Computed values

## α-cristobalite SiO2(101) with 4.9 single silanols per nm², reaction O-Mn(iPr-amd)* + N2H4 → O-Mn(NHNH2)* + HiPr-amd (co-reactant's ligand exchange; following O-H* + Mn(iPr-amd)2 → O-Mn(iPr-amd)* + HiPr-amd; the grafted Mn is bonded to one O and one OH of the surface; iPr-amd = N,N'-diisopropylacetamidinato), 1.63 nm² cell
RPBE//r2SCAN+rVV10 results
remark: r2SCAN+rVV10 missed its lab check on barriers; a barrierless path may exist; a lower path may exist
Ea (relative to the adsorbed state): 0.42 eV
saddle-point energy relative to the separated reactants: -0.14 eV
reverse reaction barrier relative to the adsorbed product state: 0.13 eV
Ea,overall incl. desorption (largest energy increase from any state to a later one): 0.64 eV